Formula & Case & Method & Remark & Result \\
\hline
clean W(110) & one impact of a neutral 5 eV H atom, incident along the normal, on a line that passes 0.87 Å from W at the top and 0.84 Å from W 2.1 Å below the top, slab at 0 K, depths below the host's highest atom, negative above it & r²SCAN molecular dynamics & one trajectory, not a mean; leaves out the loss to the electrons, which may be larger & ΔE$_{pot}$ at 81.6 fs 0.10 eV \\
initially bare monoclinic HfO2(-111), then modified (added HBr: 0.8 per nm²) & recoil ejection of H from the surface, kick along the outward normal to the H atom, which has 1 H-O bond to the surface and lies 0.39 Å below the highest atom, 1.31 nm² cell at 0 K, one trajectory after a recoil of 5.704 eV & r²SCAN molecular dynamics & - & ΔE$_{pot}$ at 1.74 fs 2.02 eV; ΔE$_{pot}$ at 4.18 fs 4.22 eV; ΔE$_{pot}$ at 9.28 fs 5.20 eV; ΔE$_{pot}$ at 18.51 fs 5.27 eV \\
α-quartz SiO$_{2}$(0001) with 9.7 geminal silanols per nm² after 6.3 OH per nm² were exchanged for F & one impact of a neutral 25 eV Ar atom, incident along the normal, aimed at a point 0.1 Å from the highest Si atom, on a line that passes 1.10 Å from F 0.1 Å above the top and 1.50 Å from O 0.4 Å below the top, slab at 0 K, depths below the host's highest atom, negative above it & r²SCAN molecular dynamics & the total energy wasn't well conserved; one trajectory, not a mean & ΔE$_{pot}$ at 511.8 fs 4.70 eV \\